First-principles data

NbW4S10 in Cm, neutral S vacancy (site 6 of 10), 30-atom cell, from the pure elements by rVV10 -> formation energy 3.12 eV
RuCoCu2Al6 in #156, neutral V_{Cu} center (next to 8 Al and 3 Co), 30-atom simulation cell, with respect to the elemental phases by PET-OMat-S (machine-learned potential) -> formation energy 1.23 eV
Mg4Sc3Ag in #123, (110)-oriented surface, 7.4 Å thick film by HISS (remark: doubtful: it includes the strain energy of another functional's geometry) -> surface energy 1.11 J/m²
Ca4Au5In in #123, (110)-oriented surface, 10.1 Å thick film by HISS -> calculated band gap 0.00 eV